Calculated properties

compound, symmetry, case, method, remark, surface energy [J/m²]
orthorhombic Ti3Sn(110) surface, -, t_film = 15.0 Å, HSEsol, doubtful: it includes the strain energy of another functional's geometry, 1.79
monoclinic ScSeS(100) surface, "P21, #4", t_film = 14.7 Å, hybrid DFT (HSE06), doubtful: it includes the strain energy of another functional's geometry, 0.51